First-principles data

Compound & Space group & Method & Result \\
\hline
La3Pd2Al4 & C2/m & r²SCAN & ε$_{2}$ at 0.5 eV excluding the intraband (Drude) term 46; ε$_{2}$ at 0.75 eV excluding the intraband (Drude) term 48; ε$_{2}$ at 1 eV excluding the intraband (Drude) term 40; ε$_{2}$ at 1.25 eV excluding the intraband (Drude) term 33; ε$_{2}$ at 1.5 eV excluding the intraband (Drude) term 26; ε$_{2}$ at 2 eV excluding the intraband (Drude) term 20 \\
SnGaPdIrSr & P4/nmm, #129 & r²SCAN & ε$_{2}$ at 0.5 eV excluding the intraband (Drude) term 93; ε$_{2}$ at 0.75 eV excluding the intraband (Drude) term 57; ε$_{2}$ at 1 eV excluding the intraband (Drude) term 29; ε$_{2}$ at 1.25 eV excluding the intraband (Drude) term 18; ε$_{2}$ at 1.5 eV excluding the intraband (Drude) term 16; ε$_{2}$ at 2 eV excluding the intraband (Drude) term 14 \\
Rb3Sr(BO3)2 & P-3m1 & r²SCAN & ε$_{2}$ at 3 eV excluding the intraband (Drude) term 0.00; ε$_{2}$ at 5 eV excluding the intraband (Drude) term 0.08 \\
Sn$_{9}$InLa$_{2}$ & P4/mmm, #123 & r²SCAN & ε$_{2}$ at 3 eV excluding the intraband (Drude) term 12; ε$_{2}$ at 5 eV excluding the intraband (Drude) term 4.2 \\
Zn$_{2}$AuNb & P4/mmm, #123 & r²SCAN & ε$_{2}$ at 0.5 eV excluding the intraband (Drude) term 51; ε$_{2}$ at 0.75 eV excluding the intraband (Drude) term 37; ε$_{2}$ at 1 eV excluding the intraband (Drude) term 34; ε$_{2}$ at 1.25 eV excluding the intraband (Drude) term 24; ε$_{2}$ at 1.5 eV excluding the intraband (Drude) term 22; ε$_{2}$ at 2 eV excluding the intraband (Drude) term 16 \\
Sn$_{4}$Au$_{3}$PtLa$_{2}$ & P-4m2, #115 & r²SCAN & ε$_{2}$ at 0.5 eV excluding the intraband (Drude) term 56; ε$_{2}$ at 0.75 eV excluding the intraband (Drude) term 31; ε$_{2}$ at 1 eV excluding the intraband (Drude) term 23; ε$_{2}$ at 1.25 eV excluding the intraband (Drude) term 20; ε$_{2}$ at 1.5 eV excluding the intraband (Drude) term 26; ε$_{2}$ at 2 eV excluding the intraband (Drude) term 18 \\
Y2Cu3InGa4 & P-4m2 & r²SCAN & ε$_{2}$ at 0.5 eV excluding the intraband (Drude) term 68; ε$_{2}$ at 0.75 eV excluding the intraband (Drude) term 34; ε$_{2}$ at 1 eV excluding the intraband (Drude) term 20; ε$_{2}$ at 1.25 eV excluding the intraband (Drude) term 19; ε$_{2}$ at 1.5 eV excluding the intraband (Drude) term 18; ε$_{2}$ at 2 eV excluding the intraband (Drude) term 17 \\
YBa$_{2}$O$_{4}$ & I4/mmm, #139 & r²SCAN & ε$_{2}$ at 0.5 eV excluding the intraband (Drude) term 8.6; ε$_{2}$ at 0.75 eV excluding the intraband (Drude) term 7.7; ε$_{2}$ at 1 eV excluding the intraband (Drude) term 11; ε$_{2}$ at 1.25 eV excluding the intraband (Drude) term 7.8; ε$_{2}$ at 1.5 eV excluding the intraband (Drude) term 2.0; ε$_{2}$ at 2 eV excluding the intraband (Drude) term 0.13 \\
La2Zn3Ga5 & Ibam & r²SCAN & ε$_{2}$ at 0.5 eV excluding the intraband (Drude) term 73; ε$_{2}$ at 0.75 eV excluding the intraband (Drude) term 45; ε$_{2}$ at 1 eV excluding the intraband (Drude) term 36; ε$_{2}$ at 1.25 eV excluding the intraband (Drude) term 28; ε$_{2}$ at 1.5 eV excluding the intraband (Drude) term 26; ε$_{2}$ at 2 eV excluding the intraband (Drude) term 27 \\
Au$_{4}$Ag$_{2}$Sr & I4/mmm, #139 & r²SCAN & ε$_{2}$ at 3 eV excluding the intraband (Drude) term 6.0; ε$_{2}$ at 5 eV excluding the intraband (Drude) term 4.4 \\
cubic Laves phase PuNi2 & Fd-3m & r²SCAN & ε$_{2}$ at 3 eV excluding the intraband (Drude) term 21; ε$_{2}$ at 5 eV excluding the intraband (Drude) term 9.2 \\
In$_{3}$Rh$_{7}$ & C2/m, #12 & r²SCAN & ε$_{2}$ at 0.5 eV excluding the intraband (Drude) term 100; ε$_{2}$ at 0.75 eV excluding the intraband (Drude) term 77; ε$_{2}$ at 1 eV excluding the intraband (Drude) term 62; ε$_{2}$ at 1.25 eV excluding the intraband (Drude) term 56; ε$_{2}$ at 1.5 eV excluding the intraband (Drude) term 43; ε$_{2}$ at 2 eV excluding the intraband (Drude) term 23 \\
ZnWTi$_{2}$ & P4/mmm, #123 & r²SCAN & ε$_{2}$ at 3 eV excluding the intraband (Drude) term 20; ε$_{2}$ at 5 eV excluding the intraband (Drude) term 9.4 \\
TiCo5Ga2 & I4/mmm & r²SCAN & ε$_{2}$ at 3 eV excluding the intraband (Drude) term 22; ε$_{2}$ at 5 eV excluding the intraband (Drude) term 8.2 \\
SnHfSe$_{4}$ & P2/m, #10 & r²SCAN+rVV10 & ε$_{2}$ at 0.5 eV excluding the intraband (Drude) term 0.45; ε$_{2}$ at 0.75 eV excluding the intraband (Drude) term 0.58; ε$_{2}$ at 1 eV excluding the intraband (Drude) term 3.1; ε$_{2}$ at 1.25 eV excluding the intraband (Drude) term 3.5; ε$_{2}$ at 1.5 eV excluding the intraband (Drude) term 3.7; ε$_{2}$ at 2 eV excluding the intraband (Drude) term 9.1 \\
AlGa$_{2}$ZnCa & I-4m2, #119 & r²SCAN & ε$_{2}$ at 3 eV excluding the intraband (Drude) term 22; ε$_{2}$ at 5 eV excluding the intraband (Drude) term 6.0 \\
AlCuPt$_{2}$Sr & I-4m2, #119 & r²SCAN & ε$_{2}$ at 3 eV excluding the intraband (Drude) term 11; ε$_{2}$ at 5 eV excluding the intraband (Drude) term 5.0 \\
VGa12Al6 & R-3 & r²SCAN & ε$_{2}$ at 3 eV excluding the intraband (Drude) term 22; ε$_{2}$ at 5 eV excluding the intraband (Drude) term 4.4 \\
SnIn$_{6}$Ag$_{2}$ & C2/m, #12 & r²SCAN & ε$_{2}$ at 3 eV excluding the intraband (Drude) term 7.9; ε$_{2}$ at 5 eV excluding the intraband (Drude) term 1.8 \\
RhVNb$_{2}$ & Ama2, #40 & r²SCAN & ε$_{2}$ at 0.5 eV excluding the intraband (Drude) term 115; ε$_{2}$ at 0.75 eV excluding the intraband (Drude) term 87; ε$_{2}$ at 1 eV excluding the intraband (Drude) term 62; ε$_{2}$ at 1.25 eV excluding the intraband (Drude) term 56; ε$_{2}$ at 1.5 eV excluding the intraband (Drude) term 54; ε$_{2}$ at 2 eV excluding the intraband (Drude) term 41 \\
Mo$_{3}$Ta$_{13}$ & Amm2, #38 & r²SCAN & ε$_{2}$ at 0.5 eV excluding the intraband (Drude) term 72; ε$_{2}$ at 0.75 eV excluding the intraband (Drude) term 33; ε$_{2}$ at 1 eV excluding the intraband (Drude) term 15; ε$_{2}$ at 1.25 eV excluding the intraband (Drude) term 12; ε$_{2}$ at 1.5 eV excluding the intraband (Drude) term 12; ε$_{2}$ at 2 eV excluding the intraband (Drude) term 15 \\
Sc$_{4}$TeS$_{2}$ & Cmcm, #63 & r²SCAN & ε$_{2}$ at 3 eV excluding the intraband (Drude) term 6.0; ε$_{2}$ at 5 eV excluding the intraband (Drude) term 7.4 \\
Cd$_{4}$CuNiLa$_{2}$ & Amm2, #38 & r²SCAN & ε$_{2}$ at 0.5 eV excluding the intraband (Drude) term 47; ε$_{2}$ at 0.75 eV excluding the intraband (Drude) term 36; ε$_{2}$ at 1 eV excluding the intraband (Drude) term 30; ε$_{2}$ at 1.25 eV excluding the intraband (Drude) term 25; ε$_{2}$ at 1.5 eV excluding the intraband (Drude) term 22; ε$_{2}$ at 2 eV excluding the intraband (Drude) term 30 \\
Cu$_{6}$LuO$_{8}$I & Fm-3m, #225 & r²SCAN & ε$_{2}$ at 3 eV excluding the intraband (Drude) term 4.6; ε$_{2}$ at 5 eV excluding the intraband (Drude) term 1.5 \\